Task: estimate the SCAN result for KNaTlPO4 in I-4, tetragonal (remark: doubtful: it includes the strain energy of another functional's geometry).
Answer: enthalpy of mixing ΔH_mix from the I-42m end members Na2TlPO4 and K2TlPO4 -8.524 meV/atom